First-principles data

At the vdW-DF-C09 level, a neutral vacancy on the Mo sublattice (V$_{\mathrm{Mo}}$) (site 1 of 5) in AlMo$_{14}$W (space group P4/mmm, No. 123) (32 atoms/cell) shows a D(E) averaged from about 0.4 eV below to about 0.4 eV above E$_{F}$ of 0.755 states/eV per atom.
At the GGA-PBEsol level, L21 SnCo$_{2}$Ti(110) (thickness t = 8.5 Å) shows a D(E) averaged from about 0.2 eV below to about 0.2 eV above E$_{F}$ of 0.789 states/eV per atom, a spin polarisation near the Fermi level of 4.38 % and a largest local magnetic moment (spin contribution) of 0.655 Bohr magnetons.
According to AM05, BaBi2B2O7 (space group R32) (remark: doubtful: it includes the strain energy of another functional's geometry) has a formation energy per atom of -1.99 eV per atom.
At the HSEsol level, Co$_{2}$FeCr(100) (space group I$\bar{4}$m2, No. 119) (thickness t = 3.5 Å) shows a calculated bandgap of 0.00 eV.
According to HISS, the (10-11) surface of Ir2Rh (space group P-3m1) (11.0 Å film) (remark: doubtful: it includes the strain energy of another functional's geometry) has a specific surface energy of 3.37 J m⁻².
According to r²SCAN, Sn4BiTe5 (space group R-3m) has a unit cell dimension a of 4.603 Å and a c lattice constant of 53.14 Å.
According to r2SCAN+SOC, the (100) surface of SrZn3 (space group Pmmn) (6.4 Å film) has a D(E) averaged from about 0.2 eV below to about 0.2 eV above E$_{F}$ of 0.506 states/eV per atom.
According to GGA-PBEsol, InZnAgSe$_{3}$ (space group Cm, No. 8) has a calculated occupied-unoccupied gap of 0.000 eV.
According to HSE06, GaCuPdBa (space group R3m, No. 160) (remark: doubtful: it includes the strain energy of another functional's geometry) has a formation energy per atom of -0.54 eV per atom.
According to GGA-PBEsol, the (100) surface of Sr2Pd4P3 (space group I-4m2) (4.2 Å film) has a D(E) averaged from about 0.2 eV below to about 0.2 eV above E$_{F}$ of 0.547 states/eV per atom.
At the N12 level, In substituting for Cd (site 4 of 4) in Cd4Hg2S3Se3 (space group Pmm2) (1 in 8) shows a calculated occupied-unoccupied gap of 0.000 eV.
According to optPBE-vdW, NbTiZr$_{4}$N$_{6}$ (space group P3m1, No. 156) has a D(E) averaged from about 0.4 eV below to about 0.4 eV above E$_{F}$ of 0.390 states/eV per atom.
At the r2SCAN+SOC level, a Ge-for-As substitution (Ge$_{\mathrm{As}}$) in CuAsSe (space group Pnma, No. 62) (1-in-8 replacement) (remark: doubtful: it includes the strain energy of another functional's geometry) shows a ΔE$_{sub}$ of -0.19 eV.
According to r²SCAN, Pt$_{4}$Co$_{5}$Fe (space group Amm2, No. 38) has a D(E) averaged from about 0.4 eV below to about 0.4 eV above E$_{F}$ of 0.811 states/eV per atom, a spin polarisation near the Fermi level of -58.12 % and a largest local magnetic moment (spin contribution) of 3.070 Bohr magnetons.
According to PET-OMAD-S (machine-learned potential), Ca2Ag (space group I4/mcm) has a cell volume per atom of 29.6 A^3/atom.
At the HSE06 level, the (11-20) surface of NbAu2 (space group P6/mmm) (9.2 Å film) (remark: doubtful: it includes the strain energy of another functional's geometry) shows a specific surface energy of 1.96 J m⁻².